Computed values

Calculations on orthorhombic MgSnP<sub>14</sub> (Pnma) with r²SCAN yield an electron effective mass for density of states calculations of 5.1 m0, an effective DOS N<sub>c</sub> (T = 300 K) of 2.9e+20 per cm³, an energy separation between the two lowest conduction bands of 0.00 eV, a hole effective mass m<sub>h</sub>* of 1.4 m0, a hole DOS mass m<sub>dh</sub> of 2.7 m0 and a VB effective density of states at 300 K of 1.1e+20 per cm³.

Calculations on orthorhombic ScAlN<sub>2</sub> (Pmc2<sub>1</sub>) with r²SCAN yield an electron effective mass for density of states calculations of 2.8 m0, an effective DOS N<sub>c</sub> (T = 300 K) of 1.2e+20 per cm³, an energy separation between the two lowest conduction bands of 0.14 eV, a hole effective mass m<sub>h</sub>* of 1.3 m0, a hole DOS mass m<sub>dh</sub> of 1.5 m0 and a VB effective density of states at 300 K of 4.5e+19 per cm³.

Calculations on CoIn2GeO6 (R3) with r2SCAN+U yield an electron effective mass for density of states calculations of 0.25 m0, an effective DOS N<sub>c</sub> (T = 300 K) of 3.1e+18 per cm³, a spacing of the two lowest conduction bands in the spin channel of the CBM of 1.73 eV, a hole effective mass m<sub>h</sub>* of 3.9 m0, a hole DOS mass m<sub>dh</sub> of 4.2 m0 and a VB effective density of states at 300 K of 2.1e+20 per cm³.

Calculations on Gd3Bi5O12 (I-43m) with r²SCAN yield an electron effective mass for density of states calculations of 6.3 m0, an effective DOS N<sub>c</sub> (T = 300 K) of 3.9e+20 per cm³, a spacing of the two lowest conduction bands in the spin channel of the CBM of 0.05 eV, a separation between the spin-up and spin-down conduction band minima of 0.01 eV, a hole effective mass m<sub>h</sub>* of 4.1 m0 and a hole DOS mass m<sub>dh</sub> of 3.1 m0.

Calculations on monoclinic Na<sub>4</sub>MgSi<sub>2</sub>Te<sub>6</sub> (C2) with r2SCAN+rVV10 yield an electron effective mass for density of states calculations of 1.1 m0, an effective DOS N<sub>c</sub> (T = 300 K) of 3e+19 per cm³, an energy separation between the two lowest conduction bands of 0.55 eV, a hole effective mass m<sub>h</sub>* of 1.7 m0, a hole DOS mass m<sub>dh</sub> of 3.7 m0 and a VB effective density of states at 300 K of 1.8e+20 per cm³.

With r²SCAN, we obtain for trigonal Ce<sub>2</sub>PoO<sub>6</sub> (P-3m1) an electron effective mass for density of states calculations of 31 m0, an effective DOS N<sub>c</sub> (T = 300 K) of 4.3e+21 per cm³, an energy separation between the two lowest conduction bands of 0.04 eV, a hole effective mass m<sub>h</sub>* of 3.7 m0, a hole DOS mass m<sub>dh</sub> of 8.0 m0 and a VB effective density of states at 300 K of 5.7e+20 per cm³.

With r2SCAN+rVV10, we obtain for Rb2NaCaCl5 (Cmcm) an electron effective mass for density of states calculations of 0.52 m0, an effective DOS N<sub>c</sub> (T = 300 K) of 9.3e+18 per cm³, an energy separation between the two lowest conduction bands of 0.10 eV, a hole effective mass m<sub>h</sub>* of 1.9 m0, a hole DOS mass m<sub>dh</sub> of 2.3 m0 and a VB effective density of states at 300 K of 8.5e+19 per cm³.

Calculations on Sr2B2O5 (P21/c) with r²SCAN yield an electron effective mass for density of states calculations of 0.51 m0, an effective DOS N<sub>c</sub> (T = 300 K) of 9e+18 per cm³, an energy separation between the two lowest conduction bands of 0.66 eV, a hole effective mass m<sub>h</sub>* of 5.1 m0, a hole DOS mass m<sub>dh</sub> of 8.6 m0 and a VB effective density of states at 300 K of 6.3e+20 per cm³.